Task: estimate the PBEsol result for Sn2SrBaN4 [I-4] (-0.5% [110] uniaxial strain).
Answer: cell volume per atom 17.5 A^3/atom